Simulation summary

A neutral Se vacancy (site 1 of 3) in Cd5ZnS3Se3 (R3) (24-atom cell, from the pure elements) was studied in vdW-DF-cx, where its formation energy equals 2.4 eV.
Within vdW-DF3-opt2, a neutral lanthanum-on-tin antisite defect in La2SnGe2 (P4/mbm, #127) (supercell size: 30 atoms, reference: pure elements) (remark: doubtful: it includes the strain energy of another functional's geometry) is found to have a formation energy of 0.3 eV.
Within N12, a neutral hafnium-site vacancy (site 3 of 3) in Hf5Cu3 (P4/mmm, #123) (Hf-rich environment, 32 atoms per supercell) (remark: doubtful: it includes the strain energy of another functional's geometry) is found to have a formation energy of 3.6 eV.
A neutral nickel-on-iron antisite defect (next to 7 Fe, 4 Ga and 3 Ni) in Fe4NiGa2 (R-3m, #166) (supercell size: 28 atoms, reference: pure elements) was studied in PET-OMat-S (machine-learned potential), where its formation energy equals -0.1 eV.
A neutral barium-site vacancy in Ba2TaAs3 (Cmcm, #63) (supercell size: 24 atoms, reference: pure elements) was studied in HSE (remark: doubtful: it includes the strain energy of another functional's geometry), where its formation energy equals 2.3 eV.
Within GGA-PBEsol, a neutral selenium-on-silver antisite defect in Ag2CoSn3Se8 (R-3m, #166) (supercell size: 28 atoms, reference: pure elements) is found to have a formation energy of 0.4 eV.
A neutral magnesium-site vacancy in Ba2Mg2Sb2O (P63/mmc, #194) (supercell size: 42 atoms, reference: pure elements) was studied in GGA-PBEsol, where its formation energy equals 2.9 eV.
Within GGA-PBEsol, a neutral selenium-on-nickel antisite defect (next to 2 S and 4 Se) in a sheet of ordered NiSe1.5S0.5 (supercell size: 36 atoms, reference: pure elements) is found to have a formation energy of 1.5 eV.
Neutral interstitial hydrogen in Pd4AuAl (C2/m, #12) (supercell size: 36 atoms, reference: pure elements) was studied in r²SCAN+SOC (remark: doubtful: it includes the strain energy of another functional's geometry), where its formation energy equals 0.2 eV.
A neutral N-on-S antisite in Sc2NS (P63/mmc) (32-atom cell, from the pure elements) was studied in AM05 (remark: doubtful: it includes the strain energy of another functional's geometry), where its formation energy equals 1.8 eV.
A neutral tungsten-site vacancy (site 6 of 6) in ordered Hf0.5Ti0.5W7 (Cmmm, #65) (supercell size: 32 atoms, reference: pure elements) was studied in GGA-PBEsol, where its formation energy equals 3.6 eV.
Within GGA-PBEsol, a neutral rhodium-on-scandium antisite defect (14-fold site) in Sc6RhTe2 (P31m, #157) (supercell size: 27 atoms, reference: pure elements) is found to have a formation energy of 0.2 eV.
A neutral zinc-on-calcium antisite defect in CaZnSbH (P3m1, #156) (supercell size: 36 atoms, reference: pure elements) was studied in DFT-LDA, where its formation energy equals 3.9 eV.
Within HSE, neutral interstitial hydrogen in ScCoZn (P31m, #157) (supercell size: 27 atoms, reference: pure elements) (remark: doubtful: it includes the strain energy of another functional's geometry) is found to have a formation energy of -0.6 eV.
Within DFT-LDA, a neutral Cs vacancy in Cs2Hg3Se4 (C2/m) (36-atom cell, from the pure elements) (remark: doubtful: it includes the strain energy of another functional's geometry) is found to have a formation energy of 3.0 eV.
Within r²SCAN+rVV10, a neutral nickel-on-boron antisite defect in YNi3AlB (P6/mmm, #191) (supercell size: 36 atoms, reference: pure elements) is found to have a formation energy of 2.4 eV.